Simulation summary

Within r²SCAN+rVV10, BaTaO₃ (Cmmm, no. 65) (on the lattice of SrTaO3) is found to have a density of states within about 0.4 eV of the Fermi level of 0.216 states/eV per atom.

SrLaPd₂As₂ (C2/m, no. 12) was studied in AM05, where its density of states within about 0.4 eV of the Fermi level equals 0.373 states/eV per atom.

Ti₃PtSe₈ (P-3m1, no. 164) (on the lattice of Hf3PtSe8) was studied in LDA, where its density of states within about 0.4 eV of the Fermi level equals 0.497 states/eV per atom.

NbW₃S₂Se₆ (P3m1, no. 156) was studied in LDA (VWN), where its density of states within about 0.4 eV of the Fermi level equals 0.224 states/eV per atom.

BaGeP₂S₈ (C2/m, no. 12) was studied in TM, where its density of states within about 0.4 eV of the Fermi level equals 0.141 states/eV per atom.

Cu₂HgGeSe₃Te (Cm, no. 8) was studied in r2SCAN, where its density of states within about 0.4 eV of the Fermi level equals 0.117 states/eV per atom and its highest zone-centre vibration of the computed cell equals 253.8 cm⁻¹.

Within HSE06, Pt₂Rh₃Au₄ (Fmm2, no. 42) (remark: doubtful) is found to have a density of states within about 0.4 eV of the Fermi level of 0.524 states/eV per atom and an energy of mixing from Pt5Au4 and Rh5Au4 in the I4/mmm structure of -53.24 meV/atom.

Within r2SCAN, TiRuFeAl (I-4m2, no. 119) is found to have a density of states within about 0.4 eV of the Fermi level of 0.788 states/eV per atom, a spin polarisation near the Fermi level of -73.73 % and a largest spin moment on one atom of 1.498 μB.

MgPd₂Al (P4/mmm, no. 123) was studied in HSE06, where its density of states within about 0.4 eV of the Fermi level equals 0.311 states/eV per atom and its highest zone-centre vibration of the computed cell equals 300.9 cm⁻¹.

Within HISS, MgInZr₈Au₂ (I4/mmm, no. 139) is found to have a density of states within about 0.4 eV of the Fermi level of 0.509 states/eV per atom.

NbV₃Ni₈ (Immm, no. 71) (+0.5% biaxial strain in the (001) plane) was studied in PBEsol, where its density of states within about 0.4 eV of the Fermi level equals 0.771 states/eV per atom, its energy relative to the unstrained cell equals 0.881 meV/atom and its mean in-plane stress, positive in tension equals 2.328 GPa.

TiNb₂Al₉ (Fmmm, no. 69) was studied in r²SCAN+SOC, where its density of states within about 0.4 eV of the Fermi level equals 0.266 states/eV per atom.

PtNiCu₂ (P4/mmm, no. 123) was studied in PBEsol, where its density of states within about 0.4 eV of the Fermi level equals 1.381 states/eV per atom.

Lu₂TaNbSe₈ (C2, no. 5) was studied in N12, where its density of states within about 0.4 eV of the Fermi level equals 0.144 states/eV per atom and its energy of mixing from LuNbSe4 and LuTaSe4 in the C2/c structure equals -0.203 meV/atom.

Hf₅ZrO₆ (P-6, no. 174) (+3% shear strain between [1-100] and [0001]) was studied in r2SCAN, where its density of states within about 0.4 eV of the Fermi level equals 0.043 states/eV per atom, its energy relative to the unstrained cell equals 5.083 meV/atom and its shear stress equals 4.332 GPa.

Ti₆Fe₄ZnIn (I4/mmm, no. 139) was studied in r2SCAN, where its density of states within about 0.4 eV of the Fermi level equals 0.596 states/eV per atom, its highest zone-centre vibration of the computed cell equals 351.9 cm⁻¹ and its energy of mixing from Ti3Fe2Zn and Ti3Fe2In in the P4/mmm structure equals 18.62 meV/atom.

Within HSE06, Hf₃ZrGe₄Sb₄ (I4mm, no. 107) (at 3 GPa) is found to have a density of states within about 0.4 eV of the Fermi level of 0.267 states/eV per atom.

Ni₅Ge (P-1, no. 2) was studied in HSE06, where its density of states within about 0.4 eV of the Fermi level equals 0.318 states/eV per atom, its spin polarisation near the Fermi level equals -19.05 % and its largest spin moment on one atom equals 0.970 μB.

NiPTe (P3m1, no. 156) was studied in optB88-vdW, where its density of states within about 0.4 eV of the Fermi level equals 0.459 states/eV per atom.

Sc₃SnO (Pm-3m, no. 221) was studied in rMS-RPBEl, where its density of states within about 0.4 eV of the Fermi level equals 0.973 states/eV per atom.

Within r²SCAN+rVV10, Al₃Pb (Pm-3m, no. 221) (remark: doubtful) is found to have a density of states within about 0.4 eV of the Fermi level of 0.463 states/eV per atom.

HfTiSe4 (C2/c) was studied in LDA, where its density of states within about 0.4 eV of the Fermi level equals 0.303 states/eV per atom.

Within LDA, LuScAl₄S₈ (C2/m, no. 12) is found to have a density of states within about 0.4 eV of the Fermi level of 0.336 states/eV per atom.

Within HSE06+D3(BJ), Ta₂Sn₂S₇Se (P3m1, no. 156) (+1.5% uniaxial strain along [11-20], other dimensions held) is found to have a density of states within about 0.4 eV of the Fermi level of 0.243 states/eV per atom, an energy relative to the unstrained cell of 2.231 meV/atom and a uniaxial stress, positive in tension of 2.281 GPa.

Within mBEEF, Sc₃Co₂Ni (P4/mmm, no. 123) is found to have a density of states within about 0.4 eV of the Fermi level of 0.446 states/eV per atom, a spin polarisation near the Fermi level of 17.29 % and a largest spin moment on one atom of 1.238 μB.

Within PBEsol, Y₄InGa₃Se₂ (Pm, no. 6) is found to have a density of states within about 0.4 eV of the Fermi level of 0.245 states/eV per atom, a shear modulus (Hill average) of 48.72 GPa, a Young's modulus (Hill average) of 120.5 GPa, a highest zone-centre vibration of the computed cell of 261.6 cm⁻¹, an energy of mixing from Y2Ga2Se and Y2In2Se in the R-3m structure of 12.59 meV/atom and a Poisson's ratio (Hill average) of 0.237.

Y6NbO12 (R-3) was studied in revTPSS, where its density of states within about 0.4 eV of the Fermi level equals 0.585 states/eV per atom.

Within BEEF-vdW, RuPdP (F-43m, no. 216) (remark: doubtful) is found to have a density of states within about 0.4 eV of the Fermi level of 0.520 states/eV per atom.

Within r2SCAN, ZnCd₃O₄ (Pm-3m, no. 221) is found to have a density of states within about 0.4 eV of the Fermi level of 0.179 states/eV per atom.

Within r2SCAN, CdPbGeO4 (Pmc21) is found to have a density of states within about 0.4 eV of the Fermi level of 0.096 states/eV per atom.

Within PBEsol+SOC, AlB2-type niobium diboride is found to have a density of states within about 0.4 eV of the Fermi level of 0.347 states/eV per atom.

Ba₂CoAgN (P4/mmm, no. 123) was studied in LDA, where its density of states within about 0.4 eV of the Fermi level equals 0.507 states/eV per atom.